{"compound": "monoclinic RbLiPu2Br8 (rubidium lithium plutonium bromide)", "space_group": "P2/m", "method": "r2SCAN+rVV10", "electron density-of-states effective mass [m_e]": 7.5, "N_c at 300 K [per cm³]": 5.2e+20, "CB1–CB2 separation within the CBM spin channel [eV]": 0.12, "energy offset to the CBM of the other spin channel [eV]": 1.67, "m*_DOS,h [m_e]": 22, "effective DOS N_v (T = 300 K) [per cm³]": 2.7e+21}
{"compound": "cubic La4N (lanthanum nitride)", "space_group": "Pm-3m", "method": "r2SCAN+rVV10", "cell volume per atom [Å³/atom]": 28}
{"compound": "tetragonal Eu3Bi2S4F4", "space_group": "I4/mmm", "method": "r2SCAN+rVV10", "total spin magnetic moment with spin-orbit coupling [μB per formula unit]": 20.20}
{"compound": "rhombohedral C21H30CuF6Sb", "space_group": "R3", "method": "r2SCAN+rVV10", "principal EFG component V_zz at the Cu site [×10²¹ V/m²]": 4.53, "(V_xx − V_yy)/V_zz at the Cu site": 0.00, "magnitude of e²qQ/h at the Cu site [MHz]": 24.1, "highest NQR transition frequency for Cu [MHz]": 12.1, "principal EFG component V_zz at the Sb site [×10²¹ V/m²]": -0.44, "(V_xx − V_yy)/V_zz at the Sb site": 0.00}